HSE06 run on CsRa2Cr2F11 (space group No. 139) finished: max abs(m) in Cr atomic spheres = 2.42 μB
HSE06 run on NaCuScCl6 (space group No. 5) finished: max abs(m) in Cu atomic spheres = 0.68 μB
HSE06 run on Mg14TiVO16 (space group No. 123) finished: max abs(m) in V atomic spheres = 2.20 μB, max abs(m) in Ti atomic spheres = 1.29 μB
HSE06 run on C8H6Br2Cl2CuN4 (space group No. 14) finished: max abs(m) in Cu atomic spheres = 0.65 μB